Computed values

compound & symmetry & theory & E_f [eV per atom] \\
\hline
Rb₂AgNbS₄ & Fddd & r2SCAN & -1.21 \\
Cu₃SiSe₄ & I4̄2m & r²SCAN+rVV10 & -0.35 \\
ordered Hf₀.₉₃₇₅Ti₀.₀₆₂₅O₂ & Im3̄m & r2SCAN & -3.73 \\
La7Cu16ScO32 & C2 & HSE06 & -1.66 \\
In2AlN3 & Cmc21 & r²SCAN+rVV10 & -0.65 \\
Mo₄(P₄O₁₃)(PO₄)(P₂O₇) & P1̄ & r²SCAN+U & -2.33 \\
AuSc₃O₆ & P1̄ & r²SCAN+rVV10 & -2.97 \\
Na₂MgGeO₄ & Pc & HSE06 & -2.09 \\